compound & system & functional & remark & result \\
\hline
amorphous In-Ga-Zn-O (In:Ga:Zn = 2:1:3) & Zn atom (bonded to 4 O; 2.66 Å from the defect) at interstitial H (charge +1; as a hydroxyl; nearest metals Ga at 2.4 Å, Zn at 2.6 Å, Zn at 2.7 Å, In at 2.7 Å and Ga at 3.0 Å) & HSE06 on r²SCAN geometries & such values missed their lab check; a learned potential made the glass & ⁶⁷Zn NMR quadrupolar coupling parameter C_Q -23.3 MHz \\
amorphous In-Zn oxide (In:Zn = 2:1) & Zn atom (bonded to 4 O; 3.60 Å from the defect) at an O vacancy with one H 3.7 Å away (charge -1; as H on metal; the missing O was bonded to 1 In and 2 Zn; the metals nearest to the vacant site are Zn at 1.7 Å, In at 1.8 Å, Zn at 1.8 Å, Zn at 3.0 Å and In at 3.4 Å) & HSE06 on r²SCAN geometries & such values missed their lab check; a learned potential made the glass; it may ionize in a larger cell; metals trap two of the electrons, and in HSE06 such forms are almost never as stable as charge +1 & ⁶⁷Zn NMR quadrupolar coupling parameter C_Q -30.6 MHz \\
amorphous Ga-Zn mixed oxide with a molar Ga-to-Zn ratio of 1:1 & Zn atom (bonded to 4 O; 3.67 Å from the defect) at an O vacancy with one H 2.2 Å away (charge -1; as H on metal; the missing O was bonded to 1 Ga and 3 Zn; the metals nearest to the vacant site are Ga at 1.5 Å, Zn at 1.7 Å, Zn at 1.8 Å, Zn at 2.0 Å and Ga at 3.3 Å) & r2SCAN & such values missed their lab check; a learned potential made the glass; metals trap two of the electrons; the sign means little, as η is near 1 & ⁶⁷Zn NMR quadrupolar coupling parameter C_Q -20.7 MHz; EFG tensor asymmetry 0.95 \\
amorphous In-Zn mixed oxide with a molar In-to-Zn ratio of 1:1 & Zn atom (bonded to 4 O; 3.28 Å from the defect) at an O vacancy holding one H (charge +1; as H on metal; the missing O was bonded to 1 In and 3 Zn; nearest metals In at 1.8 Å, Zn at 2.1 Å, Zn at 2.3 Å, Zn at 3.1 Å and Zn at 3.3 Å) & r2SCAN & such values missed their lab check; a learned potential made the glass; includes a lasting rearrangement of the glass & ⁶⁷Zn NMR quadrupolar coupling parameter C_Q 17.4 MHz; EFG tensor asymmetry 0.78 \\
amorphous In-Zn mixed oxide with a molar In-to-Zn ratio of 1:5 & Zn atom (bonded to 4 O; 3.96 Å from the defect) at an O vacancy (charge +2; the missing O was bonded to 1 In and 2 Zn; nearest metals In at 2.1 Å, Zn at 2.3 Å, Zn at 2.4 Å, Zn at 3.1 Å and Zn at 3.1 Å) & r2SCAN & such values missed their lab check; a learned potential made the glass & ⁶⁷Zn NMR quadrupolar coupling parameter C_Q 16.4 MHz; EFG tensor asymmetry 0.39 \\
amorphous In-Ga-Zn-O (In:Ga:Zn = 1:3:6) & Zn atom (bonded to 4 O at 1.93 to 2.03 Å) (the higher in coupling of 2 such), defect-free, quenched sample 8 & HSE06 on r²SCAN geometries & such values missed their lab check; a learned potential made the glass & ⁶⁷Zn NMR quadrupolar coupling parameter C_Q 26.3 MHz \\
amorphous In-Ga-Zn oxide (In:Ga:Zn = 3:1:1) & Zn atom (bonded to 4 O; 3.43 Å from the defect) at an O vacancy with one H 2.1 Å away (charge -1; as H on metal; the missing O was bonded to 1 In and 3 Zn; the metals nearest to the vacant site are Zn at 1.6 Å, Zn at 1.9 Å, In at 2.0 Å, Zn at 2.7 Å and Zn at 3.3 Å) & LAK on r²SCAN geometries & such values missed their lab check; a learned potential made the glass; it may ionize in a larger cell; metals trap two of the electrons, and in HSE06 such forms are almost never as stable as charge +1 & ⁶⁷Zn NMR quadrupolar coupling parameter C_Q 46.2 MHz \\
amorphous In-Ga-Zn-O (In:Ga:Zn = 2:1:2) & Zn atom (bonded to 4 O; 3.88 Å from the defect) at an O vacancy with one H 2.2 Å away (charge -1; as H on metal; the missing O was bonded to 3 In and 1 Ga; the metals nearest to the vacant site are Ga at 1.6 Å, In at 2.2 Å, In at 2.5 Å, In at 2.5 Å and Ga at 3.4 Å) & LAK on r²SCAN geometries & such values missed their lab check; a learned potential made the glass; it may ionize in a larger cell; metals trap two of the electrons, and in HSE06 such forms are almost never as stable as charge +1 & ⁶⁷Zn NMR quadrupolar coupling parameter C_Q 18.0 MHz \\
amorphous Ga-Zn mixed oxide with a molar Ga-to-Zn ratio of 2:1 & Zn atom (bonded to 3 O; to 4 O without the defect; 2.57 Å from the defect) at an O vacancy with one H 2.8 Å away (charge -1; as H on metal; the missing O was bonded to 2 Ga and 1 Zn; the metals nearest to the vacant site are Ga at 1.5 Å, Ga at 1.5 Å, Zn at 2.6 Å, Ga at 3.5 Å and Zn at 3.5 Å) & HSE06 on r²SCAN geometries & such values missed their lab check; a learned potential made the glass; metals trap two of the electrons & ⁶⁷Zn NMR quadrupolar coupling parameter C_Q 51.9 MHz \\
amorphous Ga-Zn mixed oxide with a molar Ga-to-Zn ratio of 1:5 & Zn atom (bonded to 4 O; 3.76 Å from the defect) at an O vacancy holding one H (charge +1; as H on metal; the missing O was bonded to 4 Zn; nearest metals Zn at 1.6 Å, Zn at 2.0 Å, Zn at 2.1 Å, Zn at 2.9 Å and Zn at 3.5 Å) & r2SCAN & such values missed their lab check; a learned potential made the glass; the sign means little, as η is near 1 & ⁶⁷Zn NMR quadrupolar coupling parameter C_Q 23.1 MHz; EFG tensor asymmetry 0.98 \\
amorphous In-Zn mixed oxide with a molar In-to-Zn ratio of 1:3 & Zn atom (bonded to 3 O; to 4 O without the defect; 2.50 Å from the defect) at an O vacancy holding one H (charge +1; as H on metal; the missing O was bonded to 1 In and 3 Zn; nearest metals Zn at 1.8 Å, Zn at 2.0 Å, In at 2.4 Å, Zn at 2.5 Å and Zn at 3.0 Å) & LAK on r²SCAN geometries & such values missed their lab check; a learned potential made the glass & ⁶⁷Zn NMR quadrupolar coupling parameter C_Q 45.1 MHz \\
amorphous Ga-Zn mixed oxide with a molar Ga-to-Zn ratio of 5:1 & Zn atom (bonded to 4 O; 3.84 Å from the defect) at an O vacancy (charge 0; the missing O was bonded to 3 Ga and 1 Zn; nearest metals Ga at 1.4 Å, Ga at 1.8 Å, Zn at 2.6 Å, Ga at 2.8 Å and Ga at 3.5 Å) & LAK on r²SCAN geometries & such values missed their lab check; a learned potential made the glass; includes a lasting rearrangement of the glass & ⁶⁷Zn NMR quadrupolar coupling parameter C_Q -12.1 MHz \\
amorphous In-Ga-Zn-O (In:Ga:Zn = 4:1:1) & Zn atom (bonded to 5 O; 3.63 Å from the defect) at an O vacancy with one H 2.6 Å away (charge -1; as H on metal; the missing O was bonded to 3 In and 1 Zn; the metals nearest to the vacant site are Ga at 1.7 Å, In at 1.7 Å, In at 2.5 Å, In at 2.9 Å and Zn at 3.2 Å) & r2SCAN & such values missed their lab check; a learned potential made the glass; metals trap two of the electrons, and in HSE06 such forms are almost never as stable as charge +1; the sign means little, as η is near 1 & ⁶⁷Zn NMR quadrupolar coupling parameter C_Q -16.5 MHz; EFG tensor asymmetry 0.95 \\
amorphous In-Ga-Zn-O (In:Ga:Zn = 1:4:1) & Zn atom (bonded to 5 O; to 4 O without the defect; 2.61 Å from the defect) at an O vacancy (charge +2; the missing O was bonded to 1 Ga and 2 Zn; nearest metals Ga at 2.2 Å, Zn at 2.4 Å, Zn at 2.6 Å, Ga at 3.2 Å and Ga at 3.5 Å) & HSE06 on r²SCAN geometries & such values missed their lab check; a learned potential made the glass; includes a lasting rearrangement of the glass & ⁶⁷Zn NMR quadrupolar coupling parameter C_Q -34.5 MHz \\
amorphous In-Ga-Zn-O (In:Ga:Zn = 1:3:2) & Zn atom (bonded to 4 O; 3.11 Å from the defect) at an O vacancy with one H 3.9 Å away (charge -1; as H on metal; the missing O was bonded to 2 Ga and 1 Zn; the metals nearest to the vacant site are Zn at 1.2 Å, Ga at 1.8 Å, Ga at 2.2 Å, Zn at 3.1 Å and Zn at 3.6 Å) & r2SCAN & such values missed their lab check; a learned potential made the glass; metals trap two of the electrons, and in HSE06 such forms are almost never as stable as charge +1; includes a lasting rearrangement of the glass & ⁶⁷Zn NMR quadrupolar coupling parameter C_Q 27.8 MHz; EFG tensor asymmetry 0.86 \\
amorphous In-Ga-Zn-O (In:Ga:Zn = 1:1:2) & Zn atom (bonded to 4 O; 3.94 Å from the defect) at interstitial H (charge -1; as a hydroxyl; nearest metals Zn at 2.5 Å, Zn at 2.5 Å, Zn at 2.7 Å, Ga at 2.8 Å and In at 3.1 Å) & HSE06 on r²SCAN geometries & such values missed their lab check; a learned potential made the glass; it may ionize in a larger cell; metals trap two of the electrons, and in HSE06 such forms are almost never as stable as charge +1; includes a lasting rearrangement of the glass & ⁶⁷Zn NMR quadrupolar coupling parameter C_Q -20.4 MHz \\
amorphous InGaZnO4 of low density (4.75 g/cm³) & Zn atom (bonded to 4 O; 2.67 Å from the defect) at an O vacancy (charge +2; the missing O was bonded to 1 In, 1 Ga and 2 Zn; nearest metals Zn at 1.9 Å, Ga at 2.2 Å, In at 2.6 Å, Zn at 2.7 Å and Zn at 3.0 Å) & r2SCAN & such values missed their lab check; a learned potential made the glass; includes a lasting rearrangement of the glass & ⁶⁷Zn NMR quadrupolar coupling parameter C_Q -31.4 MHz; EFG tensor asymmetry 0.59 \\
amorphous Ga-Zn mixed oxide with a molar Ga-to-Zn ratio of 1:2 & Zn atom (bonded to 4 O; 2.72 Å from the defect) at an O vacancy (charge 0; the missing O was bonded to 1 Ga and 3 Zn; nearest metals Zn at 1.4 Å, Ga at 1.7 Å, Zn at 2.5 Å, Zn at 2.7 Å and Zn at 2.8 Å) & LAK on r²SCAN geometries & such values missed their lab check; a learned potential made the glass & ⁶⁷Zn NMR quadrupolar coupling parameter C_Q 26.6 MHz \\
amorphous In-Ga-Zn-O (In:Ga:Zn = 4:2:3) & Zn atom (bonded to 4 O; 3.68 Å from the defect) at an O vacancy holding one H (charge -1; as H on metal; the missing O was bonded to 1 In, 1 Ga and 1 Zn; nearest metals Ga at 1.8 Å, Zn at 2.5 Å, In at 2.6 Å, Zn at 3.0 Å and In at 3.5 Å) & LAK on r²SCAN geometries & such values missed their lab check; a learned potential made the glass; it may ionize in a larger cell; metals trap two of the electrons, and in HSE06 such forms are almost never as stable as charge +1 & ⁶⁷Zn NMR quadrupolar coupling parameter C_Q 26.3 MHz \\
amorphous In-Ga-Zn-O (In:Ga:Zn = 1:1:4) & Zn atom (bonded to 5 O; 3.52 Å from the defect) at an O vacancy with one H 4.2 Å away (charge -1; as H on metal; the missing O was bonded to 4 Zn; the metals nearest to the vacant site are Zn at 1.5 Å, Zn at 1.7 Å, In at 2.1 Å, Zn at 2.7 Å and Zn at 3.3 Å) & LAK on r²SCAN geometries & such values missed their lab check; a learned potential made the glass; it may ionize in a larger cell; metals trap two of the electrons, and in HSE06 such forms are almost never as stable as charge +1 & ⁶⁷Zn NMR quadrupolar coupling parameter C_Q -9.1 MHz \\
amorphous In-Ga-Zn-O (In:Ga:Zn = 2:1:1) & Zn atom (bonded to 4 O; 2.91 Å from the defect) at interstitial H (charge -1; as a hydroxyl; nearest metals Ga at 2.4 Å, In at 2.5 Å, Ga at 2.7 Å, Zn at 2.7 Å and In at 2.7 Å) & HSE06 on r²SCAN geometries & such values missed their lab check; a learned potential made the glass; metals trap two of the electrons, and in HSE06 such forms are almost never as stable as charge +1; includes a lasting rearrangement of the glass & ⁶⁷Zn NMR quadrupolar coupling parameter C_Q 11.3 MHz \\
amorphous In-Zn mixed oxide with a molar In-to-Zn ratio of 5:1 & Zn atom (bonded to 5 O; to 4 O without the defect; 2.80 Å from the defect) at interstitial H (charge -1; as a hydroxyl; nearest metals Zn at 2.5 Å, Zn at 2.6 Å, In at 2.7 Å, In at 2.7 Å and In at 2.8 Å) & LAK on r²SCAN geometries & such values missed their lab check; a learned potential made the glass; it may ionize in a larger cell; metals trap two of the electrons, and in HSE06 such forms are almost never as stable as charge +1 & ⁶⁷Zn NMR quadrupolar coupling parameter C_Q 19.2 MHz \\
amorphous In-Ga-Zn-O (In:Ga:Zn = 5:1:6) & Zn atom (with a share of the trapped electrons; neighbours O at 1.95, 1.97 and 2.12 Å; nearest metal Zn at 2.60 Å; 1.74 Å from the defect) at an O vacancy (charge 0; the missing O was bonded to 4 Zn; nearest metals Zn at 1.5 Å, Zn at 1.6 Å, Zn at 1.7 Å, Zn at 2.9 Å and Zn at 3.2 Å) & HSE06 on r²SCAN geometries & such values missed their lab check; a learned potential made the glass & ⁶⁷Zn NMR quadrupolar coupling parameter C_Q 20.0 MHz; EFG tensor asymmetry 0.26 \\
amorphous In-Zn oxide (In:Zn = 1:2) & Zn atom (bonded to 4 O at 1.92 to 2.00 Å) (the higher in coupling of 2 such), defect-free, quenched sample 3 & HSE06 on r²SCAN geometries & such values missed their lab check; a learned potential made the glass & ⁶⁷Zn NMR quadrupolar coupling parameter C_Q 13.6 MHz \\